DFT results

crystal; space group; case; method; remark; result
AlBrI2; Cm, no. 8; neutral missing Al atom, supercell size: 36 atoms; r2SCAN+D4; doubtful; "net spin moment of the cell 0.328 μB; largest spin moment on one atom 0.041 μB"
(11-20)-oriented ZrHf2N2 surface; R3m, no. 160; 6.4-Å-thick slab; r²SCAN; -; "mean distance to the nearest neighbour 2.095 Å; distance between the film's outermost nuclei 4.792 Å; shortest distance between two atoms 2.013 Å"
ordered PtS0.5Se1.5; -; ultrathin sheet; HSE; doubtful; ionization energy 6.4 eV
ZnCu6Pt5; Immm, no. 71; neutral missing Pt atom (site 2 of 3), supercell size: 36 atoms; HSE; -; density of states within about 0.4 eV of the Fermi level 0.317 states/eV per atom
MoTaS3Se; Cm, no. 8; -; HSE06+D3(BJ); -; density of states within about 0.4 eV of the Fermi level 0.349 states/eV per atom
(100)-oriented IrGeSe surface; P21, no. 4; 11.2-Å-thick slab; GGA-PBEsol; -; work function 5.0 eV
(100)-oriented Mn2ZrB2 surface; I4/mmm, no. 139; 10.1-Å-thick slab; r²SCAN; -; work function 4.1 eV
Rh2V5Ta; P-4m2, no. 115; neutral Ta antisite on the Rh site, 32-site supercell, all Δμ = 0 relative to the elemental phases; GGA-PBEsol; -; formation energy 1.6 eV
(11-20)-oriented NiAgS2 surface; P63/mmc, no. 194; 8.3-Å-thick slab; r²SCAN; -; surface energy 0.5 J/m²
Ba2Mn2Al5In; I4/mmm; -; GGA-PBEsol; -; "transverse speed of sound in a polycrystal 3.118 km/s; elastic Debye temperature 368.2 K"
Sn3Ge4S3Se4; Cm, no. 8; Li substitutional on Ge (site 2 of 4), substitution level 1/12; r²SCAN; -; substitution energy -2.0 eV
(100)-oriented ordered ZnS0.2Se0.4Te0.4 surface; I-4m2, no. 119; 8.2-Å-thick slab; LDA; -; electron affinity 3.8 eV